Formula & Symmetry & System & Method & Remark & Result \\
\hline
gaseous ZnCl(NiPr2) & - & name: chloro(diisopropylamido)zinc & binary-encounter-Bethe (BEB) theory on G0W0 levels//ωB97X-D3(BJ) & this method missed its lab check & peak electron-impact total ionization cross section (TICS) 25.6 Å² \\
ZrO$_2$ + 6.25 at.% Mg + 6.25 at.% Mo (cation basis), orthorhombic Pbca, antipolar & - & no applied stress, one SQS realization with cell contents Zr$_{28}$Mg$_2$Mo$_2$O$_{64}$ & r2SCAN+rVV10 & not checked against measurements & total energy difference with respect to the polar Pca2_1 polymorph -5.6 meV per formula unit \\
InGaZnO4 & P2/m & vacancy of O, Ga and Zn ordered in rows, charge +1, spin 1/2, on the O site with 3 In and 1 Zn at a mean 2.12 Å, about Cs symmetry, nucleus: In with 5 O at 2.12 to 2.20 Å, with the most spin & DD-PBE0 on HSE06 geometries & this charge is never the stable one; the isotropic part lacks core polarization & isotropic part of the ¹¹⁵In hyperfine interaction 1031 MHz; ¹¹⁵In dipolar hyperfine coupling T (A∥ = A$_{iso}$ + 2T) 30.9 MHz \\
α-quartz SiO2 & P3221 & F on O's site next to a vacancy of O, net spin 0 μB at charge +3 and 1 μB at charge +2, in a metastable form at charge +3 & HSE06 hybrid DFT & one charge is never the lowest (negative U); the pair isn't bound at some charges; an unsure charge correction; such energies were too low in their lab check & vertical photoluminescence energy for electron capture at charge +3 3.59 eV; Franck-Condon photoionization energy for hole release from charge +3 4.23 eV \\
reaction chd* → cyclo[CH2CHCHCHCHCH]* + H* on Rh(111) precovered with 1.3 hfac per nm² & - & 1.57 nm² cell, chd: 1,3-cyclohexadiene, hfac: hexafluoroacetylacetonate & optB88-vdW//rev-vdW-DF2 & the same calculation in rev-vdW-DF2 missed its lab check on clean surfaces' barriers; the clean surface's cell may differ in width; the clean surface's value is doubtful & transition-state energy relative to that on the clean surface, both referenced to the gas phase -0.28 eV \\
Ni$_2$Al$_3$ & P-3m1, no. 164 & $\mathrm{N_{i}}$ migration, N surrounded by 2 Ni and 4 Al at the rate-determining saddle point for three-dimensional diffusion & r2SCAN meta-GGA & - & closest N-Ni contact 1.80 Å; closest N-Al contact 1.98 Å; shortest distance from N to any Ni site of the undistorted host lattice 1.36 Å; N hop length 3.01 Å \\
reaction Ru(CH3)Cp(CO)2* → Ru(CH2)Cp(CO)2* + H* on Ru(0001) precovered with 1.9 (Cp) per nm² & - & surface cell area 1.59 nm² & optB88-vdW//rev-vdW-DF2 & the same calculation in rev-vdW-DF2 missed its lab check on clean surfaces' barriers & E$_a$ from the adsorbed reactant 0.67 eV; E$_{TS}$ − E(gas-phase reactant) -2.07 eV \\
amorphous Ga-Zn-O with Ga:Zn = 1:5 & - & Zn atom (bonded to 5 O; to 4 O without the defect; 2.48 Å from the defect) at interstitial H (charge -1; as a hydroxyl; nearest metals Zn at 2.3 Å, Zn at 2.4 Å, Zn at 2.5 Å, Ga at 2.5 Å and Zn at 2.7 Å) & r2SCAN meta-GGA & not checked against measurements; a learned potential made the glass; metals trap two of the electrons, and in HSE06 such forms are almost never as stable as charge +1; includes a lasting rearrangement of the glass; without the cell's charged background, about 0.2 eV higher per unit of positive charge; with the core hole its sign may differ & initial-state Zn 1s core-level binding energy shift relative to the Zn average in the defect-free film -0.22 eV; initial-state Zn 1s core-level binding energy shift relative to the same atom in the defect-free structure -0.39 eV \\